Simulation summary

- Ta2GeC (P63/mmc): DFT (r2SCAN) crystal density 13.11 g/cc, ΔE vs. competing phases 0 meV per atom, E_coh 7.39 eV/atom, electronic DOS g(E_F) 0.29 per eV per atom
- K3PdH3 (P4/mmm): r²SCAN+rVV10 crystal density 2.59 g/cc, ΔE vs. competing phases 3 meV per atom, E_coh 2.33 eV/atom
- RbAg7S4 (P4/n): DFT (r2SCAN) net spin moment 0.00 μB/atom
- NaTe2O6 (P2): DFT (r2SCAN) (remark: without LO-TO splitting) maximum zone-center phonon frequency (no LO-TO splitting) 765 cm-1
- Cs3Ge3BrCl8 (Pmn21): r²SCAN+rVV10 crystal density 3.48 g/cc, ΔE vs. competing phases 2 meV per atom, E_coh 3.32 eV/atom
- La3SiCl3 (Pm-3m): r²SCAN+rVV10 crystal density 4.39 g/cc, ΔE vs. competing phases 24 meV per atom, E_coh 5.03 eV/atom, electronic DOS g(E_F) 0.41 per eV per atom
- NaSiAs (P63mc): DFT (r2SCAN) formation energy per atom -0.28 eV/atom
- LaCu4Ga (Cmmm): DFT (r2SCAN) mean atomic volume 16.1 Å³/atom
- Zn2P2Se6 (C2/m): vdW-DF3-opt2 formation energy per atom -0.27 eV/atom
- Na2AlF5 (P4/mmm): r²SCAN+rVV10 mean atomic volume 12.9 Å³/atom
- Bi6O4S5 (I4/mmm): hybrid DFT (HSE06) theoretical E_gap 1.26 eV
- Na2Sr2PbO5 (P-1): hybrid DFT (HSE06) theoretical E_g^dir 2.93 eV
- ScNbNi2P2 (P21/m): DFT (r2SCAN) mean atomic volume 13.3 Å³/atom
- Rb3IF2 (P-3m1): hybrid DFT (HSE06) theoretical E_g^dir 3.98 eV
- Na2Ge(BO3)2 (R-3m): DFT (r2SCAN) net spin moment 0.00 μB/atom
- Li5Mg7Au4 (P-43m): DFT (r2SCAN) width of the transparency window above the lowest plasmon 0.00 eV, bandwidth of hyperbolic dispersion 0.00 eV, CIELAB chroma 39, lightness index L* 92, redness (a*) -10, yellowness (b*) 38
- SrI2 (Pnma): hybrid DFT (HSE06) theoretical E_g^dir 4.47 eV
- Zr11Ga5 (Amm2): DFT (r2SCAN) crystal density 6.78 g/cc, ΔE vs. competing phases 67 meV per atom, E_coh 5.23 eV/atom, electronic DOS g(E_F) 0.89 per eV per atom
- Tl3CuSn2S6 (P63): DFT (r2SCAN) formation energy per atom -0.46 eV/atom
- Rb2HgF4 (Fd-3m): r²SCAN, of the electrons alone, at long wavelengths refractive index 1.470, birefringence magnitude 0.000
- CdAlCl4 (P-1): the Bethe-Salpeter equation (on r²SCAN's bands) E_b^BSE (lowest singlet exciton) 1.004 eV, splitting between the lowest singlet and the lowest bright exciton 0.000 meV, energy spacing from the lowest singlet exciton (S_1) to the first nondark one 0.000 meV, total oscillator strength f_tot of the first bright exciton 2.47 per nm³, f_osc (first bright exciton, optimal polarization) 7.4 per nm³, exciton singlet–triplet splitting 1220.8 meV
- Ca2HgN (Cmcm): r²SCAN+rVV10 theoretical E_gap 0.00 eV
- Sr2AuSb (Fm-3m): hybrid DFT (HSE06) static relative permittivity 29.7
- Tl2Ba2AgO6 (I4/mmm): DFT (r2SCAN) net spin moment 0.00 μB/atom
- Ti4InAlN2 (P-3m1): DFT (r2SCAN) transport spin polarisation P_t (negative for minority spin) 0.0 %, ω_p,min over all directions 2.72 eV, ω_p (maximum over directions) 3.56 eV, ρλ product 17.9 10⁻¹⁶ Ω m², resistivity–mean free path product along the most favorable axis 16.1 10⁻¹⁶ Ω m², resistivity–mean free path product along the least favorable axis 23.3 10⁻¹⁶ Ω m²
- Ti3SnH (P4/mmm): DFT (r2SCAN) crystal density 6.02 g/cc, ΔE vs. competing phases -33 meV per atom, electronic DOS g(E_F) 0.60 per eV per atom
- cubic perovskite strontium lithium hydride: the Bethe-Salpeter equation for an X-ray absorption spectrum (on r²SCAN's bands) X-ray absorption cross section at the first maximum of the lithium K edge from the Bethe–Salpeter equation 8.390 Mb
- Cs2Sn2S5 (P-43m), gap: G0W0, wavelength: 589, thickness: 500: r²SCAN+rVV10 with independent particles and G0W0's gap spread of the absorption onset energy E_onset between polarisations 0.00 eV, α(589 nm) 0.00 per μm, high-frequency dielectric constant ε_∞ in the independent-particle approximation 3.50, Abbe coefficient 21.3
- CaLa2H4O2 (Imm2): DFT (r2SCAN) mean atomic volume 14.8 Å³/atom
- TlInSe2 (R3m): r²SCAN+rVV10 crystal density 7.43 g/cc, E_coh 3.25 eV/atom; vs experiment: TlInSe2 (tetragonal, I4/mcm): density 7.18 g/cm³ (single crystal, 293 K)
- eta-carbide W3Mn3C: DFT (r2SCAN) formation energy per atom 0.01 eV/atom
- YAuSi (P63/mmc): PBE, from the Fermi surface mean plasma frequency 3.34 eV